Simulation summary

Formula  Symmetry  Functional  Result
Os3C4O4I8  C2/m, No. 12  r2SCAN+D3  magnetization M 0.00 μB per atom
TiTa2Be2  P4/mbm, No. 127  DFT-r2SCAN  maximum local magnetic moment 0.82 μB; μ_0M_s 0.00 T; Fermi-level spin polarization magnitude 0.0 %; E(lowest non-FM order) − E(FM) -45 meV per magnetic atom